DFT results

- LuPb2 in I4/mmm: DFT (r2SCAN) absorption of a small sphere in water (400 to 700 nm) 16 μm²/μm³, absorption of a small sphere in water (700 to 1350 nm) 3.6 μm²/μm³